First-principles data

Ti₃C₂Al MAX phase / DFT (PBE) / D(E) averaged from about 0.4 eV below to about 0.4 eV above EF: 0.319 states/eV per atom
CoNiO4, sheet, +2% uniaxial strain along a shortest lattice vector / r2SCAN meta-GGA / theoretical electronic band gap: 0.28 eV
lithium silver rhodium oxide (LiAg₃Rh₂O₆) (space group C2/m, no. 12) / DFT (PBE) (remark: doubtful: the smearing may have much effect on the result) / net spin moment: 0.16 μB per atom
TeMoO₆ (space group P4mm, no. 99) / HSE06 hybrid DFT / theoretical electronic band gap: 1.32 eV
PbCd₂SSe₂ (space group P-3m1, no. 164), biaxially strained by +3.6% in the (0001) plane / PBE0@PBE / theoretical lowest direct bandgap: 1.772 eV
strontium aluminum tin oxide (SrAl₂SnO₆) (space group R32, no. 155) / HSEsol / theoretical electronic band gap: 1.90 eV
hafnium titanium nitride (Hf₂Ti₃N₅) (space group C2/m, no. 12), biaxially strained by -0.8% in the (001) plane / SevenNet-0 (machine-learned potential) / strain energy: 1.861 meV/atom / mean in-plane stress (negative in compression): -3.489 GPa
yttrium scandium indium nitride (YSc₂InN₄) (space group Pmm2, no. 25), biaxially strained by +1% in the (001) plane / HSE06 hybrid DFT / theoretical electronic band gap: 1.83 eV